1. tungsten zirconium selenide W3ZrSe8 (space group P-6m2, no. 187): LDA DOS near EF (about ±0.4 eV) 0.197 states/eV per atom
2. niobium molybdenum telluride NbMo3Te8 (space group Pm, no. 6): PBE+D3(BJ) DOS near EF (about ±0.4 eV) 0.348 states/eV per atom
3. CaZrRh2In10 (space group Pmmm): optB88-vdW DOS near EF (about ±0.4 eV) 0.429 states/eV per atom
4. WHfSTe3 (space group P-3m1, no. 164): r2SCAN DOS near EF (about ±0.4 eV) 0.279 states/eV per atom
5. TiWS2Se2 (space group P3m1, no. 156): PBE+D3(BJ) DOS near EF (about ±0.4 eV) 0.269 states/eV per atom
6. Mn-Fe-Pt-Ni compound MnFe2Pt4Ni5 (space group Pmmm, no. 47): LAK DOS near EF (about ±0.4 eV) 0.446 states/eV per atom, degree of spin polarisation around EF -35.55 %, max. atomic spin moment ms 3.855 μB
7. titanium niobium nitride TiNbN2 (space group C2/m, no. 12): LDA DOS near EF (about ±0.4 eV) 0.420 states/eV per atom
8. PbSi5C2Ge4 (space group Pm): optB88-vdW (remark: doubtful: it relaxed to a cell whose proportions differ from the given one's by over 8%) DOS near EF (about ±0.4 eV) 0.215 states/eV per atom
9. hafnium zirconium niobium oxide Hf2ZrNbO8 (space group C222, no. 21): AM05 DOS near EF (about ±0.4 eV) 0.508 states/eV per atom
10. tantalum tungsten carbide Ta5WC6 (space group C2/m, no. 12): r2SCAN DOS near EF (about ±0.4 eV) 0.330 states/eV per atom
11. Bi2Te (space group P-3m1): LDA (remark: doubtful) DOS near EF (about ±0.4 eV) 0.520 states/eV per atom
12. ordered Hf0.25Ti0.75Si (space group P21/m, no. 11), -2.25% uniaxial strain along [100]: PBE DOS near EF (about ±0.4 eV) 0.396 states/eV per atom, elastic strain energy 6.814 meV atom⁻¹, tension-positive uniaxial stress -6.229 GPa
13. Mn-Rh-Ni-Al compound MnRh2NiAl4 (space group Cmmm, no. 65): PBEsol DOS near EF (about ±0.4 eV) 0.453 states/eV per atom, degree of spin polarisation around EF -26.23 %, max. atomic spin moment ms 1.146 μB
14. ZrTi3V2N6 (space group Pmm2): PBE DOS near EF (about ±0.4 eV) 0.577 states/eV per atom
15. Li2Ni3SbO8 (space group R-3m), +4.5% biaxial strain in the (0001) plane: PBEsol DOS near EF (about ±0.4 eV) 0.412 states/eV per atom, degree of spin polarisation around EF 86.57 %, max. atomic spin moment ms 0.737 μB, elastic strain energy 25.90 meV atom⁻¹, average in-plane normal stress (+ tensile, − compressive) 9.070 GPa
16. tungsten titanium vanadium sulfide WTi2VS8 (space group Cmm2, no. 35), +1.2% biaxial strain in the (001) plane: PBEsol DOS near EF (about ±0.4 eV) 0.587 states/eV per atom, elastic strain energy 3.274 meV atom⁻¹, average in-plane normal stress (+ tensile, − compressive) 2.449 GPa
17. ordered Ta0.5Nb0.5ZrO4 (space group P-4m2, no. 115), at 7.5 GPa: PBEsol (remark: doubtful) DOS near EF (about ±0.4 eV) 0.524 states/eV per atom
18. hafnium zirconium nitride Hf5ZrN6 (space group P-6m2, no. 187), -2.4% biaxial strain in the (11-20) plane: PBE DOS near EF (about ±0.4 eV) 0.223 states/eV per atom, average in-plane normal stress (+ tensile, − compressive) -15.30 GPa
19. ordered Ta0.5Nb0.5W (space group Pm, no. 6): SCAN DOS near EF (about ±0.4 eV) 0.679 states/eV per atom
20. ordered Sn0.875Si0.125C (space group P3m1, no. 156): optB88-vdW (remark: doubtful) DOS near EF (about ±0.4 eV) 0.195 states/eV per atom
21. Ir-Cu-Al compound IrCu3Al8 (space group C222, no. 21), +3% biaxial strain in the (001) plane, other dimensions held: PW91 DOS near EF (about ±0.4 eV) 0.409 states/eV per atom
22. tantalum niobium carbide TaNb2C3 (space group P-6m2, no. 187), -1.2% biaxial strain in the (0001) plane: PBEsol DOS near EF (about ±0.4 eV) 0.416 states/eV per atom, elastic strain energy 7.216 meV atom⁻¹, average in-plane normal stress (+ tensile, − compressive) -7.555 GPa
23. AuCuAl4 (space group Cccm), +1.2% uniaxial strain along [100]: PBEsol DOS near EF (about ±0.4 eV) 0.355 states/eV per atom, elastic strain energy 0.912 meV atom⁻¹, tension-positive uniaxial stress 1.066 GPa
24. lanthanum titanium cobalt oxide La3Ti2CoO9 (space group P4/mmm, no. 123), at 16 GPa: r2SCAN DOS near EF (about ±0.4 eV) 0.236 states/eV per atom, degree of spin polarisation around EF 26.14 %, max. atomic spin moment ms 0.881 μB
25. platinum palladium nickel silicide PtPd2Ni5Si8 (space group Pm, no. 6), -3% biaxial strain in the (100) plane: r2SCAN+rVV10 DOS near EF (about ±0.4 eV) 0.257 states/eV per atom
26. CFTSe (space group Fmm2, no. 42), -2.4% biaxial strain in the (100) plane: PBE DOS near EF (about ±0.4 eV) 0.413 states/eV per atom, max. atomic spin moment ms 3.077 μB, elastic strain energy 8.340 meV atom⁻¹, average in-plane normal stress (+ tensile, − compressive) -2.353 GPa
27. ordered Ta0.5Nb0.5N (space group P-6, no. 174), -3% biaxial strain in the (0001) plane: PBEsol DOS near EF (about ±0.4 eV) 0.126 states/eV per atom, elastic strain energy 44.51 meV atom⁻¹, average in-plane normal stress (+ tensile, − compressive) -21.64 GPa
28. strontium titanium molybdenum oxide Sr3TiMoO7 (space group I4mm, no. 107), +2% biaxial strain in the (100) plane: PBE DOS near EF (about ±0.4 eV) 0.233 states/eV per atom, elastic strain energy 9.185 meV atom⁻¹, average in-plane normal stress (+ tensile, − compressive) 5.496 GPa
29. chromium rhenium cobalt phosphide CrReCo2P2 (space group Pmn21, no. 31): LDA (remark: doubtful: the average over energy may be far from the value at the Fermi level itself, and can even change the other way) DOS near EF (about ±0.4 eV) 0.937 states/eV per atom
30. TaW (space group R-3m): PBE DOS near EF (about ±0.4 eV) 0.735 states/eV per atom, energy relative to the ordered Cmmm structure -7.492 meV atom⁻¹
31. platinum bismuth antimonide PtBiSb (space group R3, no. 146), -1.5% biaxial strain in the (0001) plane, other dimensions held: r2SCAN DOS near EF (about ±0.4 eV) 0.215 states/eV per atom, elastic strain energy 8.283 meV atom⁻¹, average in-plane normal stress (+ tensile, − compressive) -3.804 GPa
32. TaMoS2Se2 (space group P3m1), +1.5% biaxial strain in the (0001) plane: PBE+D3(BJ) (remark: doubtful: the average over energy may be far from the value at the Fermi level itself, and can even change the other way) DOS near EF (about ±0.4 eV) 0.357 states/eV per atom